Formula	Symmetry	System	Theory	Remark	Electron affinity (EA) [eV]
GaTe	R3m	sheet, 2 layers	DFT (LDA)	doubtful	4.2
LaO<sub>8</sub>Si<sub>2</sub>Ta	#119	(100) facet, 10.3 Å film	DFT-PBE	-	3.9
ordered SnS<sub>1.5</sub>Se<sub>0.5</sub>	-	neutral antisite Se on the S sublattice (site 1 of 3) in a sheet, 36-atom cell	HSE03	-	5.1
Mg2AsI	R3m	(11-20) surface, 11.2 Å film	PBE+D3	-	3.8
Sc2O3	R-3c	(0001) surface, 7.1 Å film	DFT (LDA)	-	4.0
GeSiO4	P-421m	(100) surface, 8.6 Å film	DFT-PBEsol	-	5.4
Br<sub>4</sub>CaCd	#10	2D slab, 1 layer	PBE+D3(BJ)	-	4.0
InN<sub>5</sub>Sc<sub>2</sub>Y<sub>2</sub>	#139	(110) facet, 7.1 Å film	DFT (LDA)	-	3.4
Al<sub>2</sub>AsInP<sub>2</sub>	#44	(100) facet, 4.0 Å film	DFT-PBE	-	3.8
ordered GeSb<sub>2</sub>Se<sub>0.5</sub>Te<sub>3.5</sub>	#8	2D slab, 1 layer	optB88-vdW	doubtful	4.4
6H-CdI<sub>2</sub>	#164	2D slab, 3 layers	DFT-PBEsol	-	4.1
Zn5S4Se	Imm2	(100) surface, 5.7 Å film	DFT (r2SCAN)	-	3.4